Simulation summary

With r2SCAN, we obtain for V3B4 (space group Immm) a maximum distance from V to its first-shell neighbors of 2.350 Å.